DFT results

| Formula | Space group | Case | Functional | Remark | Result |
|---|---|---|---|---|---|
| the reaction H2O2* → 2 OH* on Rh(111) precovered with 9.9 CO per nm² | - | 1.01 nm² cell | rev-vdW-DF2 | this method missed its lab check on clean surfaces' barriers | intrinsic activation energy of the surface step, from the adsorbed reactant 0.15 eV; reverse activation energy relative to the separately adsorbed products 2.31 eV |
| amorphous In-Zn-O with In:Zn = 2:1 | - | Zn atom (bonded to 4 O at 1.93 to 2.02 Å), non-defective cell, melt-quench realization 8 | r2SCAN with semicore states | such values missed their lab check; a learned potential made the glass | ⁶⁷Zn NQCC (C_Q) 15.2 MHz |
| hydroxylated m-ZrO₂(001) (7.5 bridging OH nm⁻²) after exchange of 7.5 OH nm⁻² for Cl | - | reaction OH(surface) + HCl(g) → Cl(surface) + H2O(g), A = 1.07 nm² per surface cell | rev-vdW-DF2//r2SCAN+rVV10 | not checked against measurements | ΔEr averaged over coverage from 0 to this value 0.08 eV; average reaction energy from 5.6 per nm² to this coverage 0.16 eV |
| single Sb_N substitution 4.8 Å below the N-terminated (101̄1) surface of ε-TaN | - | - | rev-vdW-DF2 | - | Δz of Sb from the topmost clean-surface atoms (positive outward) -4.71 Å; off-site relaxation distance of antimony 0.27 Å; nearest Sb–Ta separation 2.41 Å; nearest Sb–N separation 2.80 Å; partial charge on Sb from Bader analysis -0.57 e; maximum host-atom displacement 0.54 Å |
| non-crystalline In–Ga–Zn oxide with [In]:[Ga]:[Zn] = 2:1:3 | - | In atom (with a share of the trapped electrons; neighbours O at 2.15, 2.24, 2.32 and 2.34 Å; nearest metal In at 3.35 Å; 1.91 Å from the defect) at an O vacancy (charge 0; the missing O was bonded to 3 In and 1 Zn; nearest metals In at 1.9 Å, Zn at 2.3 Å, In at 2.4 Å, In at 2.5 Å and Zn at 2.8 Å) | LAK on r2SCAN geometries | such values missed their lab check, which had only other elements; a learned potential made the glass; it may ionize in a larger cell | indium-115 quadrupolar coupling C_Q -199 MHz; ηQ 0.22 |
| molybdenum at the coincidence-lattice interface of rhodium (111) with the tantalum-terminated (0001) face of WC-type TaN | - | solute occupying an Rh site 3.3 Å from the interface plane, one per 1.00 nm², surface cells matched 16:13, rotated by 13.9°, TaN strained 1.5% and 1.5% | r2SCAN | not checked against measurements; an idealized interface, with no sites tried inside the TaN | segregation energy from substitutional solution in bulk rhodium (negative when the solute is bound) 0.25 eV |
| O-vacancy–2H complex near the interface of an amorphous Al₂O₃ overlayer on monolayer WSe₂ | - | distance from interface 1 into the amorphous Al₂O₃: 1.7 Å | HSE06+D3(BJ) | one site in one model; a lower structure may be missing; includes a wider rearrangement of the stack; not checked against measurements | total detachment energy of 2 H to free atoms at unchanged charge state +2 6.34 eV; binding energy (positive if bound) relative to 2 free H atoms (Fermi level at the VBM of monolayer WSe2) 6.34 eV |
| aqueous-phase Ge–O bond scission in the cluster model Ge(GeH₃)₂(OH)–OGeH₃ of native GeOx, etchant H₃PO₄ | - | associative attack at 1 molar etchant, with 3 more water molecules included explicitly | LC-ωPBE-D3(BJ)/SMD//B3LYP-D4 | this method missed its lab check; the change with temperature is unreliable | log10(k_Eyring/s⁻¹) per bond at 80 °C with 1 mol/L etchant 5.9; log10(k_Eyring/s⁻¹) per bond at 160 °C with 1 mol/L etchant 5.2 |
| V_O with 2 added H near the a-ZrO₂/a-SiO₂ interface | - | distance from interface 1 into the amorphous ZrO₂: 0.3 Å | r2SCAN | one site in one model; a lower structure may be missing; not checked against measurements | total detachment energy of 2 H to free atoms at unchanged charge state +2 4.99 eV; passivation energy gain relative to 2 free H atoms (positive = bound), for a midgap Fermi level in a-ZrO₂ 4.99 eV |
| the gas-phase protolysis Ni(OH)Cl + H2O → Ni(OH)2 + HCl | - | - | collision-limit rate theory on ωB97M-V//ωB97X-D3(BJ) | this method missed its lab check on rates; no saddle was found, and the real rate may be far lower | log10 of an upper bound on the fraction of collisions that lead to reaction at 100 °C in the high-pressure limit -11.1; log10 of an upper bound on the fraction of collisions that lead to reaction at 200 °C in the high-pressure limit -8.9; log10 of an upper bound on the fraction of collisions that lead to reaction at 300 °C in the high-pressure limit -7.4; log10 of an upper bound on the fraction of collisions that lead to reaction at 400 °C in the high-pressure limit -6.4 |
| reaction Cu(P(CH3)3)(acac)* → Cu(acac)* + P(CH3)3* on Al-terminated θ-CuAl2(001) precovered with 1.6 acac per nm² | - | 1.83 nm² cell, acac: acetylacetonate | harmonic transition-state theory on RPBE//rev-vdW-DF2 | the saddle has no imaginary mode on a rigid slab; the surface itself rearranges; any barrier to entering the layer is left out; may be too fast, as any rise to the separated fragments isn't counted | base-10 logarithm of the reaction probability per incident gas molecule at 300 °C, if not blocked by the layer -8.5 |
| gas-phase reaction Ba(Me-amd)2 + H2O → Ba(OH)(Me-amd) + HMe-amd | - | Me-amd: N,N'-dimethylacetamidinato | ωB97M-V//PBE0-D3(BJ) | not checked against measurements | reaction Gibbs free energy at 298 K and 1 bar -1 kJ mol⁻¹; reaction Gibbs free energy at 500 K and 1 bar -11 kJ mol⁻¹; reaction Gibbs free energy at 700 K and 1 bar -22 kJ mol⁻¹ |
| free-standing (101) slab of tetragonal (P42/nmc) Hf₀.₅Zr₀.₅O₂ with 6 cation layers | - | (hkl) relative to a 3.6 Å × 3.6 Å × 5.2 Å cell, planes alternately Hf and Zr, adsorbate-free, 1 Mg on Hf sites with 1 V_O per 45 Å² cell, dopants in the first cation layer | one-shot HSE06 on r2SCAN+rVV10 orbitals and geometries | not checked against measurements; the doped film is only metastable; the k-mesh can miss a band edge | IP (surface near the dopants) 7.26 eV; ionization energy at the surface far from the dopants 7.48 eV; depth of the conduction band minimum below the vacuum level of the face near the dopants 2.04 eV; surface electron affinity on the side of the slab furthest from the dopant atoms 2.26 eV; calculated electronic band gap (counting any surface states) 5.22 eV |
| O-covered Ir(111) (0.25 ML, fcc sites, 2×2) | - | Ti atom (bonded to 4 I, and to O and 2 Ir of the surface) of intact adsorbed TiI4, θ = 0.98 nm⁻² | r2SCAN+rVV10 | at best metastable, as a reacted form is lower; a bond of the surface opens | smallest bonded Ti–I distance 2.67 Å; longest Ti-I bond distance 2.97 Å; Ti–O bond length to the surface 1.73 Å; shortest Ti–Ir bond length to the surface 2.83 Å; longest adsorbate–surface Ti–Ir bond 2.84 Å; Δz above the uppermost heavy atom of the adsorbate-free surface 1.2 Å |
| monoclinic HfO₂ | - | H–W complex (Hᵢ–W_Hf), μ_tot(q = +2) = 1 μB, μ_tot(q = +1) = 2 μB, q = +1 in a metastable atomic configuration | HSE06 | the pair isn't bound at some charges; such energies were too low in their lab check | vertical PL energy, conduction band electron captured by the defect at q = +2 1.44 eV; vertical optical ionization energy, electron to the conduction band, initial charge state +1 3.40 eV |
| reaction Mo((CH3)3CN)2(N(CH3)2)2* → Mo(CH3C(CH2)(CH3)N)((CH3)3CN)(N(CH3)2)2* + H* on Mo/Si-terminated tetragonal MoSi2(110) | - | - | harmonic transition-state theory on RPBE//rev-vdW-DF2 | - | base-10 logarithm of the per-site reverse rate constant in s⁻¹ at 300 °C and unit coverages 6.3; reactive sticking coefficient at 300 °C (log10) -25.2 |
| Si0.5Ge0.5(100)-(2×1), with one H on each dimer atom | - | surface Si atom (bonded to H, Si and Ge, and to Cl of the adsorbate; 0.1 Å below the adsorbate-free surface's top heavy atom) beside reacted GaCl3 (inserted into a surface Ge-Si bond), coverage 0.82 per nm² | HSE06 ΔSCF on r2SCAN+rVV10 geometries | its lab check passed, but had no case like this; one random arrangement of the alloy; other products may be lower | binding energy Eb of the silicon 2p3/2 level with respect to the vacuum level of the surface without adsorbates (calibrated to one measured line) 105.28 eV; XPS chemical shift of Si 2p3/2 from the substrate component 1.27 eV |
| Mn_4 cluster on a 1T-PtSe₂ monolayer | - | unreacted with the surface | r2SCAN+rVV10 | this method missed its lab check; rests on an intact structure that is metastable against reacting with the surface; its magnetic state differs between methods; the flat form isn't level | ΔE(upright or heaped − flat-lying) -0.04 eV |
| amorphous SiO₂ surface with 4.1 OH groups per nm² | - | band of the Si-O stretch of O bonded to Ru and Si (mixed with the Si-O stretch of OH bonded to Si; one mode per cell) at the reacting site before the step O-H* + O-Ru(EtCp)* → (O)2Ru* + EtCpH (earlier: Ru(EtCp)(dmpd) binds at O-H and loses dmpd as Hdmpd; dmpd = 2,4-dimethylpentadienyl), A_cell = 1.5 nm² | rev-vdW-DF2 | not checked against measurements; one small patch, and a learned potential made the glass | IR intensity per cell from the dynamic dipole normal to the surface 7.1 km/mol |
| amorphous Ga-Zn-O with Ga:Zn = 1:2 | - | Zn atom (bonded to 4 O; 3.59 Å from the defect) at an O vacancy holding one H (charge -1; as H on metal; the missing O was bonded to 1 Ga and 2 Zn; nearest metals Zn at 1.5 Å, Ga at 1.6 Å, Zn at 1.9 Å, Ga at 3.2 Å and Zn at 3.2 Å) | HSE06 on r2SCAN geometries | such values missed their lab check; a learned potential made the glass; metals trap two of the electrons, and in HSE06 such forms are almost never as stable as charge +1 | ⁶⁷Zn NQCC (C_Q) 24.2 MHz |
| the aqueous conversion of [Cu(C9H6NO)(H2O)4]⁺ (octahedral, doublet, ligand bound by 1 phenolic O and 1 ring N) to [Cu(C9H6NO)(H2O)3]⁺ (square pyramidal, doublet, ligand bound by 1 phenolic O and 1 ring N) | - | balanced by liquid water; ligand, in any protonation state: 8-hydroxyquinolinate | PBE0-D3(BJ)/SMD//B3LYP-D4 with no outer waters | not checked against measurements | standard Gibbs energy change (ΔG°, 25 °C) -3.6 kJ mol⁻¹ |
| Ru | P63/mmc | cleavage through a sheet of Cr on Ru sites in the (0001) plane, 3.95 Cr per nm² or 1 per 4 primitive cells of the plane, neutral cell, cut between atomic planes 2.13 Å apart | PBEsol on rescaled r2SCAN geometries | not checked against measurements; may be of another magnetic state | relaxed work of separation W_sep (both surfaces combined) 6.25 J/m^2 |
| non-crystalline In–Ga–Zn oxide with [In]:[Ga]:[Zn] = 4:1:1 | - | O atom (of a hydroxyl; neighbours Ga at 2.05 Å (which has 6 O), In at 2.26 Å (5 O), In at 2.34 Å (6 O); H at 0.991 Å; 0.99 Å from the defect) at interstitial H (charge +1; as a hydroxyl; nearest metals Ga at 2.7 Å, In at 2.7 Å, In at 2.8 Å, In at 2.9 Å and In at 3.0 Å) | HSE06 ΔSCF on r2SCAN geometries | a learned potential made the glass; includes a lasting rearrangement of the glass; without the cell's charged background, about 0.2 eV higher per unit of positive charge | XPS chemical shift ΔEb of the O 1s level relative to its mean in the defect-free film 1.70 eV |
| amorphous In-Zn-O with In:Zn = 1:2 | - | O atom (bonded to 3 In and 1 Zn; 3.94 Å from the defect) at an O vacancy holding one H (charge +1; as H on metal; the missing O was bonded to 4 Zn; nearest metals Zn at 1.9 Å, Zn at 1.9 Å, Zn at 2.0 Å, Zn at 2.5 Å and Zn at 3.5 Å) | r2SCAN | not checked against measurements; a learned potential made the glass; without the cell's charged background, about 0.2 eV higher per unit of positive charge; with the core hole its sign may differ | initial-state O 1s core-level shift (CLS) from the mean O binding energy in the defect-free film -0.03 eV; O 1s binding energy shift in the initial-state approximation, relative to the same atom without the defect 0.04 eV |